Simulation summary

Within rev-vdW-DF2, the dissociation of adsorbed IrO$_{2}$ into adsorbed IrO and O on Ir(100) (remark: this method missed its lab check) is found to have an activation barrier from the adsorbed reactant of 0.38 eV. Within r2SCAN+rVV10//rev-vdW-DF2, the splitting of an AlH adsorbate into aluminum and hydrogen adatoms on the Ni$_{2}$Al$_{3}$(10$\bar{1}$1) face terminated by its aluminum layer (remark: the same calculation in rev-vdW-DF2 missed its lab check) is found to have an activation barrier from the adsorbed reactant of 0.62 eV. Within rev-vdW-DF2, SiH$_{3}$Cl* → SiH$_{2}$Cl* + H* on the Si-terminated CoSi$_{2}$(111) surface with 3.6 CO/nm² preadsorbed (supercell area of 1.12 nm²) (remark: this method missed its lab check on clean surfaces' barriers; DFT didn't follow the whole path) is found to have an activation barrier from the adsorbed reactant of 0.83 eV, a reverse activation barrier from the separately adsorbed products of 1.27 eV and an energy of the transition state relative to the gas-phase reactant of 0.45 eV. (CH3)2NNH2(ads) → CH3N(CH2)NH2(ads) + H(ads) on Me-amd-precovered (2.5 nm⁻²) Rh(111) (1.57 nm² cell, Me-amd: N,N'-dimethylacetamidinate) was studied in RPBE//rev-vdW-DF2 (remark: the reactant is unbound in this method, so this means little), where its activation barrier from the adsorbed reactant equals 0.73 eV. Within RPBE//rev-vdW-DF2, the reaction Al(dmap)I* → AlI* + dmap* on Al/Cu-terminated θ-CuAl2(101) (dmap: 1-dimethylamino-2-propoxide) is found to have an activation barrier from the adsorbed reactant of 1.22 eV. bond scission CH$_{3}$CH$_{2}$OH* → CH$_{2}$CH$_{2}$OH* + H* on Mo(110) bearing 1.1 coadsorbed toluene per nm² (supercell area of 1.75 nm²) was studied in RPBE//rev-vdW-DF2, where its activation barrier from the adsorbed reactant equals 0.98 eV and its reverse activation barrier from the separately adsorbed products equals 1.14 eV. Pt(CO)* → Pt* + CO* on the Si-terminated PtSi(011) surface (b < a < c setting) with 15.8 Si nm⁻² preadsorbed (supercell area of 1.58 nm²) was studied in rev-vdW-DF2 (remark: this method missed its lab check on clean surfaces' barriers; the surface itself rearranges; the search may have missed a lower arrangement of the layer), where its activation barrier from the adsorbed reactant equals 1.36 eV and its reverse activation barrier from the separately adsorbed products equals 0.81 eV. the reaction Al(C2H5)3* → Al(C2H5)2* + C2H5* on Al/Ni-terminated NiAl(110) precovered with 1.2 iPr-amd per nm² (1.64 nm² cell, iPr-amd: N,N'-diisopropylacetamidinate) was studied in RPBE//rev-vdW-DF2 (remark: the layer rearranges into a higher form than its reference, and a lower one may exist; an earlier saddle may be higher; the reactant is unbound in this method, so this means little), where its activation barrier from the adsorbed reactant equals 0.93 eV.